binary-encounter-Bethe (BEB) theory on Hartree-Fock orbitals with an ωB97M-V threshold gives gaseous TiCl3 (name: titanium trichloride) (remark: not checked against measurements; Hartree-Fock's electronic state may differ from DFT's) a total electron-impact ionization cross section Q_ion(70 eV) of 12.5 Å², a total electron-impact ionization cross section Q_ion(100 eV) of 12.0 Å², a total electron-impact ionization cross section Q_ion(200 eV) of 9.42 Å², a total electron-impact ionization cross section Q_ion(500 eV) of 5.48 Å² and a total electron-impact ionization cross section Q_ion(1000 eV) of 3.31 Å².
binary-encounter-Bethe (BEB) theory on Hartree-Fock orbitals with an ωB97M-V threshold gives gaseous OsH (name: osmium monohydride) (remark: not checked against measurements; Hartree-Fock's electronic state may differ from DFT's) a total electron-impact ionization cross section Q_ion(70 eV) of 6.53 Å², a total electron-impact ionization cross section Q_ion(100 eV) of 6.20 Å², a total electron-impact ionization cross section Q_ion(200 eV) of 4.83 Å², a total electron-impact ionization cross section Q_ion(500 eV) of 2.83 Å² and a total electron-impact ionization cross section Q_ion(1000 eV) of 1.72 Å².
binary-encounter-Bethe (BEB) theory on Hartree-Fock orbitals with an ωB97M-V threshold gives gaseous InHI2 (name: hydridodiiodoindium) (remark: not checked against measurements) a total electron-impact ionization cross section Q_ion(70 eV) of 14.3 Å², a total electron-impact ionization cross section Q_ion(100 eV) of 13.3 Å², a total electron-impact ionization cross section Q_ion(200 eV) of 9.93 Å², a total electron-impact ionization cross section Q_ion(500 eV) of 5.67 Å² and a total electron-impact ionization cross section Q_ion(1000 eV) of 3.42 Å².
binary-encounter-Bethe (BEB) theory on Hartree-Fock orbitals with an ωB97M-V threshold predicts that gaseous GeFI2 (name: fluorodiiodogermyl radical) (remark: not checked against measurements) has a total electron-impact ionization cross section Q_ion(70 eV) of 13.5 Å², a total electron-impact ionization cross section Q_ion(100 eV) of 12.6 Å², a total electron-impact ionization cross section Q_ion(200 eV) of 9.44 Å², a total electron-impact ionization cross section Q_ion(500 eV) of 5.34 Å² and a total electron-impact ionization cross section Q_ion(1000 eV) of 3.19 Å².
binary-encounter-Bethe (BEB) theory on Hartree-Fock orbitals with an ωB97M-V threshold predicts that gaseous Ge(SiH3)4 (name: tetrakis(silyl)germane) (remark: not checked against measurements) has a total electron-impact ionization cross section Q_ion(70 eV) of 21.4 Å², a total electron-impact ionization cross section Q_ion(100 eV) of 19.6 Å², a total electron-impact ionization cross section Q_ion(200 eV) of 14.3 Å², a total electron-impact ionization cross section Q_ion(500 eV) of 7.81 Å² and a total electron-impact ionization cross section Q_ion(1000 eV) of 4.60 Å².
binary-encounter-Bethe (BEB) theory on Hartree-Fock orbitals with an ωB97M-V threshold gives gaseous AlMe2(OPh) (name: dimethyl(phenoxo)aluminium) (remark: not checked against measurements) a total electron-impact ionization cross section Q_ion(70 eV) of 22.3 Å², a total electron-impact ionization cross section Q_ion(100 eV) of 21.7 Å², a total electron-impact ionization cross section Q_ion(200 eV) of 17.2 Å², a total electron-impact ionization cross section Q_ion(500 eV) of 10.1 Å² and a total electron-impact ionization cross section Q_ion(1000 eV) of 6.11 Å².
binary-encounter-Bethe (BEB) theory on Hartree-Fock orbitals with an ωB97M-V threshold gives gaseous MoCl(CO)4 (name: tetracarbonylchloromolybdenum) (remark: not checked against measurements; Hartree-Fock's electronic state may differ from DFT's) a total electron-impact ionization cross section Q_ion(70 eV) of 17.3 Å², a total electron-impact ionization cross section Q_ion(100 eV) of 17.4 Å², a total electron-impact ionization cross section Q_ion(200 eV) of 14.6 Å², a total electron-impact ionization cross section Q_ion(500 eV) of 8.98 Å² and a total electron-impact ionization cross section Q_ion(1000 eV) of 5.55 Å².
binary-encounter-Bethe (BEB) theory on Hartree-Fock orbitals with an ωB97M-V threshold gives gaseous Te(SH) (name: (sulfanyl)tellurium) (remark: not checked against measurements) a total electron-impact ionization cross section Q_ion(70 eV) of 9.20 Å², a total electron-impact ionization cross section Q_ion(100 eV) of 8.38 Å², a total electron-impact ionization cross section Q_ion(200 eV) of 6.05 Å², a total electron-impact ionization cross section Q_ion(500 eV) of 3.30 Å² and a total electron-impact ionization cross section Q_ion(1000 eV) of 1.94 Å².